- SrEuZr2O6 (Cmmm): r²SCAN (remark: the crystal is unstable) energy released on reaction with ice 0.21 eV per molecule
- PtU₂C₂ (I4/mmm): r²SCAN energy released on reaction with ice 3.05 eV per molecule